Computed values

Calculations on an O vacancy plus 2 H near the a-HfO₂/a-SiO₂ heterointerface, model 2 (0.3 angstroms inside the HfO₂ (amorphous) from interface 1) with r2SCAN (remark: one site in one model; not checked against measurements) yield a dissociation energy into 2 separate interstitial H atoms 3.9 Å into amorphous SiO₂ (positive if bound), Fermi level at the conduction band minimum of amorphous HfO₂ of -0.61 eV.
Calculations on one HF molecule in amorphous GeO2 (at one cell's bottleneck, centred 3.02 Å from the nearest atom of the undisturbed glass, closest contact H to O 2.35 Å) with rev-vdW-DF2 on r²SCAN+rVV10 geometries (remark: not checked against measurements; a learned potential made the glass; a lower path may be missing) yield a gas permeation barrier, taken as the maximum insertion energy along the easiest path through the glass with respect to the free gas of -0.23 eV and a diffusion barrier (highest point on the lowest-barrier path through the glass, relative to the lowest-energy site) of 0.36 eV.
Calculations on the reaction CH3OH* → CH2OH* + H* on Rh(111) precovered with 1.3 acac per nm² (1.57 nm² cell, acac: acetylacetonate) with harmonic transition-state theory on RPBE//rev-vdW-DF2 yield a base-10 logarithm of the forward reaction rate constant in s⁻¹ at 200 °C of 4.0, a base-10 logarithm of the forward reaction rate constant in s⁻¹ at 300 °C of 5.4, a base-10 logarithm of the forward reaction rate constant in s⁻¹ at 400 °C of 6.5 and a log10(k_rev/s⁻¹) at 300 °C, per site at unit coverages of 6.6.
With PBEsol, we obtain for the band of the twist of CH2 bonded to two C (mixed with the rock of CH3 bonded to C; one mode per cell) at the reacting site after the step O-H* + Ru(EtCp)(dmpd) → O-Ru(EtCp)* + Hdmpd (dmpd = 2,4-dimethylpentadienyl) on hydroxylated (1̄11) surface of monoclinic HfO₂ with 2.3 terminal OH/nm² and 2.3 bridging OH/nm² (cell area 1.3 nm²) (remark: not checked against measurements; the product may have lower forms) an IR band intensity per simulation cell (electric field along the surface normal) of 1.2 km/mol.